When an O atom (bonded to 2 Si at 1.62 to 1.64 Å with an angle of 144°; 4.1 Å from the defect's centre; 0.6 Å into the amorphous SiO2 from the interface) at a Si vacancy with added H (charge 0; spin moment 1 μB; 3.0 Å into the Si from the interface) in a stack of SiO2-covered Si(001) (model #3) is calculated with PBEsol ΔSCF on HSE06 geometries (remark: atoms' shifts narrowly missed their lab check; one small model of the interface; the mean of any spin-split line; atoms move off their sites), the change in the same atom's O 1s binding energy on introducing the defect is 0.02 eV.
When the recoil ejection of Ge from the surface of Si0.5Ge0.5(100)-(2×1):H, one H per dimer atom, with an F areal density of 4.9 nm⁻² replacing H (kick along the outward normal to the Ge atom, which has 2 Ge-Si and 1 Ge-Ge bonds to the surface and lies 2.62 Å below the highest atom, 1.22 nm² cell at 0 K) is calculated with r2SCAN molecular dynamics (remark: not checked against measurements; a weaker kick sends it skimming sideways, and might free it in the end; from the kinematics of one elastic head-on hit from behind, so not a sputtering threshold), the lowest helium ion kinetic energy that can impart the threshold recoil is 37.2 eV, the lowest neon ion kinetic energy that can impart the threshold recoil is 10.8 eV, the lowest argon ion kinetic energy that can impart the threshold recoil is 8.04 eV, the lowest krypton ion kinetic energy that can impart the threshold recoil is 7.40 eV, the lowest xenon ion kinetic energy that can impart the threshold recoil is 8.03 eV and the threshold electron energy for knock-on ejection is 203 keV.